iridium(IV) oxide (P4_2/mnm, tetragonal), rutile-type, (010)[001] shear, all other stress components relaxed / DFT-r2SCAN (remark: run without spin, though a magnetic state lies lower at the highest stress) / length of the most stretched Ir–O bond at 0% shear strain: 1.994 angstrom / length of the most stretched Ir–O bond at 1.4% shear strain: 1.997 angstrom / length of the most stretched Ir–O bond at 3.5% shear strain: 2.002 angstrom / length of the most stretched Ir–O bond at 7% shear strain: 2.011 angstrom / length of the most stretched Ir–O bond at 10.5% shear strain: 2.021 angstrom / length of the most stretched Ir–O bond at 14% shear strain: 2.032 angstrom